formula  space group  system  theory  aggregate compressional wave velocity VP [km/s]  transverse elastic wave velocity in the polycrystal [km/s]  Debye temperature ΘD from the average sound velocity [K]
Ni4PtPd2Fe  Pmmm, #47  on the lattice of FeCo2PtNi4  PBEsol  6.311  3.144  470.1